Computed values

| Formula | Space group | Functional | Result |
|---|---|---|---|
| B3C17 | R-3 | r2SCAN, harmonic | lowest optical phonon frequency ω_opt(Γ) in r2SCAN (< 0 if imaginary) 399 1/cm; r2SCAN maximum zone-center phonon frequency without the nonanalytic correction 1348 1/cm; lowest r2SCAN phonon frequency at zone-boundary points q = G/2 (negative if imaginary) 238 1/cm; frequency of the leading phonon instability in r²SCAN (negative, 0 if no mode is unstable) 0 1/cm; r²SCAN maximum phonon frequency ω_max 1357 1/cm; average phonon frequency (r2SCAN) 901 1/cm |
| Rb3Y18Sn4Se17 | C2/m | DFT (r2SCAN) | average volume per atom 27.1 Å3/atom |